Simulation summary

Task: estimate the rev-vdW-DF2 result for the reaction Al(C2H5)3(g) + 1/2 [NiCl2]2(g) → Ni(s) + Al(C2H5)Cl2(g) + C2H4(g) + C2H6(g) (remark: this method missed its lab check, putting depositions too far uphill).
Answer: ΔE_rxn (electronic) -2.98 eV, Gibbs free energy change at 200 °C for gaseous reactants and products each at 1 bar -3.81 eV, Gibbs free energy change at 300 °C for gaseous reactants and products each at 1 bar -3.97 eV and Gibbs free energy change at 400 °C for gaseous reactants and products each at 1 bar -4.12 eV

Task: estimate the rev-vdW-DF2 result for the reaction 2 CoCp(CO)2(g) + 9 AlH3(N(CH3)3)(g) → Co2Al9(s) + 9 N(CH3)3(g) + 2 CH3CHCH2(g) + 2 C2H4(g) + 4 CO(g) + 17/2 H2(g) (remark: this method missed its lab check, putting depositions too far uphill).
Answer: ΔE_rxn (electronic) -1.64 eV, Gibbs free energy change at 200 °C for gaseous reactants and products each at 1 bar -10.60 eV, Gibbs free energy change at 300 °C for gaseous reactants and products each at 1 bar -12.47 eV and Gibbs free energy change at 400 °C for gaseous reactants and products each at 1 bar -14.33 eV

Q: What does optB88-vdW//rev-vdW-DF2 give for the reaction Mo(N(CH3)2)4(g) + 4 BH3(g) → Mo(s) + 4 BH2N(CH3)2(g) + 2 H2(g) (remark: this method missed its lab check, putting depositions too far uphill)?
A: The ΔE_rxn (electronic) is -8.02 eV, the Gibbs free energy change at 200 °C for gaseous reactants and products each at 1 bar is -8.22 eV, the Gibbs free energy change at 300 °C for gaseous reactants and products each at 1 bar is -8.29 eV and the Gibbs free energy change at 400 °C for gaseous reactants and products each at 1 bar is -8.37 eV.

Q: What does RPBE//rev-vdW-DF2 give for the reaction 5 MoI4(g) + 8 SiH3CH3(g) → Mo5Si3(s) + 5 SiI4(g) + 8 H2(g) + 8 CH4(g) (remark: this method missed its lab check, putting depositions too far uphill)?
A: The ΔE_rxn (electronic) is -11.62 eV, the Gibbs free energy change at 200 °C for gaseous reactants and products each at 1 bar is -14.28 eV, the Gibbs free energy change at 300 °C for gaseous reactants and products each at 1 bar is -14.86 eV and the Gibbs free energy change at 400 °C for gaseous reactants and products each at 1 bar is -15.43 eV.

Task: estimate the RPBE//rev-vdW-DF2 result for the reaction 2 NiCp(NO)(g) + 3/2 [AlCl3]2(g) + 15/2 H2(g) → Ni2Al3(s) + 2 CpH(g) + N2(g) + 9 HCl(g) + 2 H2O(g) (remark: this method missed its lab check, putting depositions too far uphill).
Answer: ΔE_rxn (electronic) 2.48 eV, Gibbs free energy change at 200 °C for gaseous reactants and products each at 1 bar 0.42 eV, Gibbs free energy change at 300 °C for gaseous reactants and products each at 1 bar -0.09 eV and Gibbs free energy change at 400 °C for gaseous reactants and products each at 1 bar -0.58 eV

Task: estimate the RPBE//rev-vdW-DF2 result for the reaction Ni(EtCp)2(g) + 2 SiH3CH3(g) → NiSi2(s) + 2 cyclo[C(CHCH3)CHCHCHCH](g) + 3 H2(g) + 2 CH4(g) (remark: this method missed its lab check, putting depositions too far uphill).
Answer: ΔE_rxn (electronic) -0.54 eV, Gibbs free energy change at 200 °C for gaseous reactants and products each at 1 bar -3.09 eV, Gibbs free energy change at 300 °C for gaseous reactants and products each at 1 bar -3.56 eV and Gibbs free energy change at 400 °C for gaseous reactants and products each at 1 bar -4.03 eV

Task: estimate the rev-vdW-DF2 result for the reaction Ru(cymene)(chd)(g) + 21/2 CH3OH(g) → Ru(s) + 21/2 CO(g) + 16 CH4(g) (chd: 1,3-cyclohexadiene, cymene: p-cymene) (remark: this method missed its lab check, putting depositions too far uphill).
Answer: ΔE_rxn (electronic) 0.69 eV, Gibbs free energy change at 200 °C for gaseous reactants and products each at 1 bar -11.08 eV, Gibbs free energy change at 300 °C for gaseous reactants and products each at 1 bar -13.18 eV and Gibbs free energy change at 400 °C for gaseous reactants and products each at 1 bar -15.26 eV

Q: What does r2SCAN+rVV10//rev-vdW-DF2 give for the reaction Cu(hfac)(cod)(g) + 2/3 [AlH(CH3)2]3(g) → CuAl(s) + Al(hfac)(CH3)2(g) + cod(g) + 2 CH4(g) (cod: 1,5-cyclooctadiene, hfac: hexafluoroacetylacetonate) (remark: this method missed its lab check, putting depositions too far uphill)?
A: The ΔE_rxn (electronic) is -3.00 eV, the Gibbs free energy change at 200 °C for gaseous reactants and products each at 1 bar is -4.28 eV, the Gibbs free energy change at 300 °C for gaseous reactants and products each at 1 bar is -4.56 eV and the Gibbs free energy change at 400 °C for gaseous reactants and products each at 1 bar is -4.83 eV.